{"compound": "theta-CuAl₂", "space_group": "I4/mcm", "system": "(101)-oriented single crystal, current in the (101) plane at 90° to [111̄], completely diffuse boundary scattering at the surfaces", "method": "r²SCAN + a Boltzmann size-effect model", "remark": "not checked against measurements; its bulk resistivity comes from a calculation that missed its lab check", "thin-film resistivity at 295 K and 5 nm thickness [μΩ·cm]": 12.7, "thin-film resistivity at 295 K and 10 nm thickness [μΩ·cm]": 9.27, "thin-film resistivity at 295 K and 20 nm thickness [μΩ·cm]": 7.39}
{"compound": "Ag₂ScAl", "space_group": "Fm3̄m", "system": "monocrystalline with (110) top facet, current flow along [11̄0], zero surface specularity", "method": "r²SCAN + a Boltzmann size-effect model", "remark": "not checked against measurements; its bulk resistivity comes from a calculation that missed its lab check", "thin-film resistivity at 295 K and 5 nm thickness [μΩ·cm]": 34.4, "thin-film resistivity at 295 K and 10 nm thickness [μΩ·cm]": 26.2, "thin-film resistivity at 295 K and 20 nm thickness [μΩ·cm]": 21.6}